tetragonal Al2PAs(110) slab (I-42d), 3.9 Å thick layer | GGA-PBEsol | ionization potential 5.86 eV
orthorhombic CsLi2Sb(100) slab (Pmmn), 14.3 Å thick layer | HISS+SOC | ionization potential 3.71 eV
orthorhombic distrontium cerium oxide(010) slab (Pbam), 10.3 Å thick layer | HSE | ionization potential 5.08 eV
SrRuNiO6 (P312), (11-20) surface, 7.5 Å film | r²SCAN (remark: doubtful) | ionization potential 6.41 eV
monoclinic AgGeSiP3(010) slab (Cm), 3.8 Å thick layer | r²SCAN | ionization potential 5.43 eV
tetragonal TlInF3(100) slab (I4/mmm), 8.6 Å thick layer | HSEsol | ionization potential 6.17 eV
trigonal Mg2Al2Se3Te2 (P-3m1), nanosheet, 1 ML | HSE06+D3 | ionization potential 5.62 eV
hexagonal barium nickel trioxide(11-20) slab (P63mc), 11.2 Å thick layer | HSE | ionization potential 6.41 eV
monoclinic K2CdCl4(100) slab (C2/m), 5.7 Å thick layer | optB88-vdW | ionization potential 6.09 eV
CdHg4SeTe4 (Imm2), (010) surface, 4.6 Å film | GGA-PBEsol | ionization potential 5.08 eV
hexagonal copper(I) hydride(11-20) slab (P63mc), 8.5 Å thick layer | LDA | ionization potential 4.81 eV
Al2O3 (P21/c), (001) surface, 5.0 Å film | GGA-PBEsol | ionization potential 6.94 eV
In2Ga4As3Sb3 (P31m), (10-10) surface, 12.7 Å film | HISS+SOC | ionization potential 5.08 eV
orthorhombic sodium aurate(100) slab (Cmcm), 3.6 Å thick layer | GGA-PBEsol | ionization potential 4.75 eV
Si2CGe (Fmm2), (100) surface, 12.2 Å film | HSE | ionization potential 5.16 eV
orthorhombic YAlN2(010) slab (Pna21), 10.5 Å thick layer | sX-LDA | ionization potential 4.60 eV
tetragonal Mg3MnO4(100) slab (I4/mmm), 4.3 Å thick layer | GGA-PBEsol (remark: not the ground state) | ionization potential 2.56 eV
cubic Rb2KCoH6(110) slab (Fm-3m), 5.9 Å thick layer | GGA-PBEsol | ionization potential 2.27 eV
monoclinic AlB3N2P2 (Cm), nanosheet, 2L | LDA (remark: doubtful) | ionization potential 5.55 eV
CaCl2 (P42/mnm), (101) surface, 6.9 Å film | r²SCAN | ionization potential 7.66 eV
double perovskite La2ZnIrO6(010) slab, 8.6 Å thick layer | HSE | ionization potential 5.32 eV
monoclinic Pb4S2SeTe(100) slab (C2/m), 7.0 Å thick layer | GGA-PBEsol | ionization potential 5.24 eV
monoclinic ZnMoF6 (C2/m), nanosheet, 2L | r²SCAN+rVV10 | ionization potential 6.59 eV
orthorhombic tristrontium diarsenide(010) slab (Immm), 11.9 Å thick layer | LDA | ionization potential 2.60 eV
BiGaSnTe (R3m), sheet, 2 layers | r²SCAN+D3(BJ) (remark: doubtful) | ionization potential 3.97 eV
monoclinic TiCo2Se3 (P21/m), nanosheet, 1 ML | HSE | ionization potential 5.09 eV
Hf3S2SeTe3, nanosheet | LDA (remark: doubtful) | ionization potential 4.97 eV
indium trichloride, Ti on the In site (TiIn) in a sheet, 1 in every 8 substituted | HSE | ionization potential 7.20 eV
AuPS2, neutral S-on-P antisite defect (SP) in a sheet, 32 atoms/cell | r²SCAN (remark: doubtful) | ionization potential 5.38 eV
Ca3Zn2As4 (C2/m), (010) surface, 4.1 Å film | GGA-PBEsol | ionization potential 3.77 eV
SrY2Te4 (Cmcm), (110) surface, 8.3 Å film | HSE | ionization potential 5.75 eV
tetragonal LaAuO(101) slab (P4/nmm), 10.6 Å thick layer | HSE | ionization potential 4.15 eV